Computed values

## Sc2ZnAl2 (C2/m)
r²SCAN results
D(E_F): 0.60 per eV per atom

## Nb8Zn (I4/mmm)
r²SCAN results
D(E_F): 0.95 per eV per atom

## Ce3AlC (Pm-3m)
r²SCAN results
D(E_F): 0.82 per eV per atom

## BaGa2Al4 (Cmmm)
r²SCAN results
D(E_F): 0.30 per eV per atom

## BaPd3Ge (Imma)
r²SCAN results
D(E_F): 0.43 per eV per atom

## CaAgSn2Te4 (P2/m)
r2SCAN+rVV10 results
D(E_F): 0.24 per eV per atom

## Mg2ZnRuO6 (R3)
r²SCAN results
D(E_F): 0.30 per eV per atom

## CaAu2Zn2 (I4/mmm)
r²SCAN results
D(E_F): 0.32 per eV per atom

## ordered La4Sb1.5As1.5 (C2)
r2SCAN+rVV10 results
D(E_F): 0.96 per eV per atom

## SrCeI4 (C2/c)
r2SCAN+U results
D(E_F): 0.50 per eV per atom

## Nb8Pt (I4/mmm)
r²SCAN results
D(E_F): 0.78 per eV per atom

## NpFe4Al8 (I4/mmm)
r²SCAN results
D(E_F): 0.45 per eV per atom

## LiPb2OsO6 (I4/m)
r²SCAN results
D(E_F): 0.21 per eV per atom

## MoCrAs3 (C2/m)
r²SCAN results
D(E_F): 0.45 per eV per atom

## FrLiAm2O4 (Cmcm)
r²SCAN results
D(E_F): 0.23 per eV per atom

## Ti5MoIr6 (Immm)
r²SCAN results
D(E_F): 0.42 per eV per atom

## V3Mo8 (C2/m)
r²SCAN results
D(E_F): 0.51 per eV per atom

## Au2SnAs (R-3m)
r²SCAN results
D(E_F): 0.42 per eV per atom

## Rb3Ag2CrF9 (P-3m1)
r2SCAN+U results
D(E_F): 0.19 per eV per atom

## BaPt2GeBi (P2_1/m)
r²SCAN results
D(E_F): 0.34 per eV per atom

## CaY2Ag6 (P6/mmm)
r²SCAN results
D(E_F): 0.59 per eV per atom

## β-Ag2Se
r²SCAN results
D(E_F): 0.017 per eV per atom

## Ba2Zn2Ga (C2/m)
r²SCAN results
D(E_F): 0.76 per eV per atom

## CoMn2Ti2S8 (C2/m)
r²SCAN results
D(E_F): 0.25 per eV per atom